Calculated properties

Formula; Space group; Case; Functional; Remark; Result
SiC; P6₃mc; Si primary knock-on atom (PKA), polytype 4H, site: one of the inequivalent positions, coordination: 4 C, cell: 192 atoms at 0 K, recoil: ≈3° off a bond axis and away from that neighbor, angle to closest bond direction: 69°, angle to c: 69°, impact parameter: 1.6 Å to C lying 3.2 Å ahead, recoil energy: 24.8 eV, one run; r2SCAN molecular dynamics; -; "time of maximum potential energy 48.5 fs; PKA displacement magnitude Δr at maximum E_pot 3.01 Å; minimum C–C pair separation r_min attained in the simulation box 2.65 Å; shortest C-Si interatomic distance in the supercell during the trajectory 1.62 Å; minimum Si–Si pair separation r_min attained in the simulation box 1.97 Å"
Si; Fd3̄m; Si primary knock-on atom (PKA), PKA coordinated by 4 Si, 144-atom supercell, 0 K, recoil direction [1 0.47 0.85], 16° from the direction to a bonded neighbor, impact parameter 0.7 Å with the Si atom 2.3 Å ahead, single trajectory, PKA energy 14.3 eV; r2SCAN molecular dynamics; -; "time of maximum potential energy 91.3 fs; PKA displacement magnitude Δr at maximum E_pot 1.68 Å; minimum Si–Si pair separation r_min attained in the simulation box 1.66 Å"
Ge; Fd3̄m; Ge primary knock-on atom (PKA), single 11.9 eV recoil event, 4 Ge nearest neighbours, 144-atom supercell at 0 K, initial velocity ~3° from [111] and 3° from the vector to one of those neighbours, aimed to miss the Ge atom 2.5 Å ahead by 0.1 Å; r2SCAN molecular dynamics; -; "time of maximum potential energy 174.0 fs; PKA displacement magnitude Δr at maximum E_pot 0.33 Å; minimum Ge–Ge pair separation r_min attained in the simulation box 1.74 Å"
HfO₂; -; Hf primary knock-on atom (PKA), monoclinic baddeleyite structure, axes a < b < c, β = 99°, bonded to 7 O, 192-atom cell at 0 K, kicked along [1 0.27 -0.19], 39° from pointing at a bonded neighbour, on a line that passes 0.9 Å from the O atom 4.3 Å ahead, one trajectory after a recoil of 11.9 eV; r2SCAN molecular dynamics; may be off, as a trajectory didn't conserve energy well; "time of maximum potential energy 100.9 fs; PKA displacement magnitude Δr at maximum E_pot 1.65 Å; minimum Hf–Hf pair separation r_min attained in the simulation box 2.91 Å; shortest Hf-O interatomic distance in the supercell during the trajectory 1.78 Å; minimum O–O pair separation r_min attained in the simulation box 2.20 Å"
MgO; Fm3̄m; O primary knock-on atom (PKA), 184-atom simulation box at 0 K, individual trajectory at recoil energy 24.8 eV, 6 bonded Mg neighbours, impulse along [-0.24 -0.73 1] at 37° to the direction towards one of them, O atom 2.9 Å forward along the recoil axis and 0.7 Å off it; r2SCAN molecular dynamics; -; "time of maximum potential energy 52.7 fs; PKA displacement magnitude Δr at maximum E_pot 3.28 Å; minimum Mg–Mg pair separation r_min attained in the simulation box 2.35 Å; shortest Mg-O interatomic distance in the supercell during the trajectory 1.44 Å; minimum O–O pair separation r_min attained in the simulation box 1.35 Å"
GaAs; F4̄3m; As primary knock-on atom (PKA), PKA coordinated by 4 Ga, 144-atom supercell, 0 K, recoil direction [-0.2 -1 -0.57], 29° from the direction to a bonded neighbor, impact parameter 1.2 Å with the Ga atom 2.1 Å ahead, single trajectory, PKA energy 22.6 eV; r2SCAN molecular dynamics; -; "time of maximum potential energy 178.9 fs; PKA displacement magnitude Δr at maximum E_pot 3.16 Å; minimum As–As pair separation r_min attained in the simulation box 2.02 Å; shortest As-Ga interatomic distance in the supercell during the trajectory 1.72 Å; minimum Ga–Ga pair separation r_min attained in the simulation box 2.12 Å"
Al₂O₃; -; O primary knock-on atom (PKA), corundum lattice, primary knock-on atom with 4 bonds to Al, 190-atom simulation cell at 0 K, initial velocity along [-0.57 1 -0.43 -0.25], 48° off the direction of a bond partner, impact parameter 1.1 Å for the O atom 4.5 Å ahead, one run at a recoil energy of 32.6 eV; r2SCAN molecular dynamics; -; "time of maximum potential energy 60.7 fs; PKA displacement magnitude Δr at maximum E_pot 3.99 Å; minimum Al–Al pair separation r_min attained in the simulation box 2.46 Å; shortest Al-O interatomic distance in the supercell during the trajectory 1.50 Å; minimum O–O pair separation r_min attained in the simulation box 1.62 Å"
Si3N4; -; recoiling N atom, β-Si3N4 structure, on a threefold axis, bonded to 3 Si, 182-atom cell at 0 K, kicked along [-0.73 0.22 0.51 1], 40° from pointing at a bonded neighbour, on a line that passes 0.4 Å from the Si atom 4.3 Å ahead, one trajectory after a recoil of 15.7 eV; r2SCAN molecular dynamics; -; "time of maximum potential energy 40.1 fs; PKA displacement magnitude Δr at maximum E_pot 2.00 Å; minimum N–N pair separation r_min attained in the simulation box 1.29 Å; shortest N-Si interatomic distance in the supercell during the trajectory 1.35 Å; minimum Si–Si pair separation r_min attained in the simulation box 2.27 Å"
C; Fd3̄m; C primary knock-on atom (PKA), single 61.6 eV recoil event, 4 C nearest neighbours, 184-atom supercell at 0 K, initial velocity ~3° from [110] and 37° from the vector to one of those neighbours, aimed to miss the C atom 2.5 Å ahead by 0.1 Å; r2SCAN molecular dynamics; -; "time of maximum potential energy 25.7 fs; PKA displacement magnitude Δr at maximum E_pot 3.61 Å; minimum C–C pair separation r_min attained in the simulation box 0.95 Å"
WS₂; -; S primary knock-on atom (PKA), 2H polytype, bonded to 3 W, 150-atom cell at 0 K, at r2SCAN+rVV10's lattice, kicked about 3° off the line of one of its bonds, towards that neighbour, 3° from pointing at a bonded neighbour, 47° from the c axis, on a line that passes 0.1 Å from the W atom 2.4 Å ahead, one trajectory after a recoil of 17.2 eV; r2SCAN molecular dynamics; -; "time of maximum potential energy 11.9 fs; PKA displacement magnitude Δr at maximum E_pot 0.88 Å; minimum S–S pair separation r_min attained in the simulation box 1.76 Å; shortest S-W interatomic distance in the supercell during the trajectory 1.58 Å; minimum W–W pair separation r_min attained in the simulation box 2.54 Å"
AlN; P6₃mc; Al primary knock-on atom (PKA), WZ, PKA coordinated by 4 N, 192 atoms, 0 K, [-0.51 0.89 -0.38 -1] recoil, 42° to a PKA→bonded neighbor vector, impact parameter b = 0.5 Å for N 4.3 Å downrange, single run, E_PKA = 51.4 eV; r2SCAN molecular dynamics; -; "time of maximum potential energy 69.0 fs; PKA displacement magnitude Δr at maximum E_pot 4.86 Å; minimum Al–Al pair separation r_min attained in the simulation box 1.66 Å; shortest Al-N interatomic distance in the supercell during the trajectory 1.41 Å; minimum N–N pair separation r_min attained in the simulation box 2.38 Å"
Si₂N₂O; -; O primary knock-on atom (PKA), sinoite structure, c < b < a, PKA bonded to 2 Si, 200-atom supercell, 0 K, recoil away from a neighbor about 3° off their bond axis, 29° from the direction to a bonded neighbor, 99° from the c axis, impact parameter 0.5 Å with the N atom 2.7 Å ahead, single trajectory, PKA energy 20.6 eV; r2SCAN molecular dynamics; -; "time of maximum potential energy 75.1 fs; PKA displacement magnitude Δr at maximum E_pot 2.84 Å; minimum N–N pair separation r_min attained in the simulation box 2.58 Å; shortest N-O interatomic distance in the supercell during the trajectory 1.89 Å; shortest N-Si interatomic distance in the supercell during the trajectory 1.49 Å; minimum O–O pair separation r_min attained in the simulation box 1.90 Å"
SiO2; -; recoiling Si atom, α-quartz structure, bonded to 4 O, 180-atom cell at 0 K, kicked along [-0.76 1 -0.24 0.7], 9° from pointing at a bonded neighbour, on a line that passes 0.2 Å from the O atom 1.6 Å ahead, one trajectory after a recoil of 29.7 eV; r2SCAN molecular dynamics; -; "time of maximum potential energy 60.1 fs; PKA displacement magnitude Δr at maximum E_pot 0.75 Å; minimum O–O pair separation r_min attained in the simulation box 1.60 Å; shortest O-Si interatomic distance in the supercell during the trajectory 1.14 Å; minimum Si–Si pair separation r_min attained in the simulation box 2.44 Å"